We ran DFT-HSE06 on Zr4AcLa3O14 [No. 166] and found that its calculated min. direct gap is 5.65 eV, its calculated band gap with SOC is 5.63 eV and its calculated E_g^dir (with SOC) is 5.63 eV.
We ran DFT-r2SCAN on CaLa2Au8 [C2/m] and found that its La 5d orbital occupancy per atom is 2.3, its centroid of the occupied La 5d PDOS (E_F = 0) is -3.28 eV, its La 4f orbital occupancy per atom is 0.2, its centroid of the occupied La 4f PDOS (E_F = 0) is -2.89 eV, its Au 5d orbital occupancy per atom is 9.7 and its centroid of the occupied Au 5d PDOS (E_F = 0) is -4.56 eV.
We ran DFT-r2SCAN on ZrNiAl-type SnAgEr and found that its NN Ag–Sn separation is 2.81 Å and its NN Er–Sn separation is 3.11 Å.
When Pt5Fe4 [No. 139] is calculated with DFT-r2SCAN, the unscreened plasma energy of the conduction electrons is 5.33 eV, the unscreened plasma energy (minimum over polarisation directions) is 5.20 eV, the plasmonic figure of merit −ε′/ε″ at 633 nm is 0.17, the α_s (opaque sample) is 35 %, the T_vis of a 10 nm film is 15 % and the spectral width of the hyperbolic regime is 0.00 eV.
When AlCuAc2O6 [No. 123] is calculated with DFT-r2SCAN, the calculated min. direct gap is 0.87 eV and the calculated band gap with SOC is 0.66 eV.
When TaYLa2O7 [No. 63] is calculated with DFT-HSE06, the calculated VBM–CBM gap is 5.00 eV.
We ran DFT-r2SCAN on AlGa4Pt3Sr2 [No. 115] and found that its average partial charge on strontium by Bader partitioning is 1.41 e, its average partial charge on platinum by Bader partitioning is -1.43 e, its average partial charge on gallium by Bader partitioning is 0.08 e and its average partial charge on aluminum by Bader partitioning is 1.15 e.
We ran DFT-r2SCAN on Sb2H3P3O9 [No. 2] and found that its NN H–P separation is 1.39 Å, its NN P–O separation is 1.52 Å and its NN Sb–O separation is 2.00 Å.
When Cu2CsBr2Cl [No. 63] is calculated with r²SCAN+rVV10, the V_zz at the Cs nucleus is 4.34 ×10²¹ V/m², the electric field gradient asymmetry η at the cesium nucleus is 0.01, the unsigned quadrupole coupling constant (QCC) of Cs is 0.360 MHz, the max. NQR freq. (Cs) is 0.077 MHz, the V_zz at the Cu nucleus is -2.00 ×10²¹ V/m² and the electric field gradient asymmetry η at the copper nucleus is 0.47.
We ran r²SCAN+rVV10 shifted to the HSE06 gap on Rb2P3 [No. 70] and found that its static refractive index n(0) is 2.43, its ε_∞ is 5.91, its index of refraction at 589 nm is 3.63, its long-wavelength Δn is 0.642, its optical anisotropy Δn (589 nm) is 2.238 and its lowest photon energy with direct absorption coefficient α_dir ≥ 1 μm⁻¹ is 1.98 eV.
We ran DFT-r2SCAN on Mg3RhPd2In3 [P-62m] and found that its CIELAB lightness is 81, its redness (a*) is 2, its CIELAB b* is 8 and its chroma C* is 8.
We ran DFT-r2SCAN on AlGa2ZnLa [No. 119] and found that its reflectance at 450 nm is 57 %, its reflectance at 550 nm is 57 %, its reflectance at 633 nm is 56 % and its reflectance at 650 nm is 57 %.
We ran r²SCAN+rVV10 on Er3DyNa4Se8 [No. 166] and found that its m_e* is 0.51 m0.
When CeNaCl4 [No. 2] is calculated with r²SCAN+U, the energy separation to the next valence band of the same spin is 0.06 eV and the ΔE to VB top of opposite spin is 1.82 eV.
When InPdLu [No. 189] is calculated with DFT-r2SCAN, the D(E_F) is 0.70 per eV per atom.
When FeLa2Ge2 [No. 12] is calculated with DFT-r2SCAN, the La 5d projected DOS at the Fermi level (states/eV per La atom) is 0.34, the La 4f projected DOS at the Fermi level (states/eV per La atom) is 0.045, the Fe 3d projected DOS at the Fermi level (states/eV per Fe atom) is 0.64, the Ge 4s projected DOS at the Fermi level (states/eV per Ge atom) is 0.008 and the Ge 4p projected DOS at the Fermi level (states/eV per Ge atom) is 0.095.
We ran DFT-r2SCAN on BiAuNi [No. 216] and found that its NN Ni–Au separation is 2.68 Å and its NN Ni–Bi separation is 2.68 Å.
We ran DFT-r2SCAN on CuPtRhFe [No. 216] and found that its volume per atom is 13.3 A^3/atom.
When PbMg2Cl6 [P-31m] is calculated with DFT-HSE06, the calculated VBM–CBM gap is 5.26 eV.
When CrHfP [No. 62] is calculated with DFT-r2SCAN, the shear modulus μ is 114 GPa, the elastic modulus (E) is 276 GPa, the Poisson's ratio σ is 0.21, the density ρ is 9.75 g/cm^3, the incompressibility K is 158 GPa and the Ranganathan–Ostoja-Starzewski anisotropy index is 0.16.
When MnSrKCl6 [No. 15] is calculated with r²SCAN+U+rVV10, the conduction-band effective mass at 11° from [101] is 14 m0 and the electron m* (∥ b) is 22 m0.
When Pd6Ca5Si6 [No. 229] is calculated with DFT-r2SCAN, the reflectance at 450 nm is 46 %, the reflectance at 550 nm is 43 %, the reflectance at 633 nm is 34 % and the reflectance at 650 nm is 33 %.
When ZnLiRbPo2 [No. 119] is calculated with r²SCAN shifted to the HSE06 gap with spin–orbit coupling, the calculated E_onset − E_g is 0.08 eV, the lowest photon energy with direct absorption coefficient α_dir ≥ 10 μm⁻¹ is 2.00 eV, the absorption coefficient at 589 nm from direct transitions is 14 per μm and the theoretical maximum power conversion efficiency of a 0.5 μm thick solar cell from direct absorption is 23.0 %.
When Ti5FeN6 [No. 12] is calculated with DFT-HSE06, the calculated VBM–CBM gap is 0.00 eV.